Calculated properties

According to DFT-HSE06, the (100) face of orthorhombic Na<sub>3</sub>H<sub>2</sub>I (Immm, #71) (8.6 Å thick film) has a conduction band minimum below the vacuum level of 1.00 eV.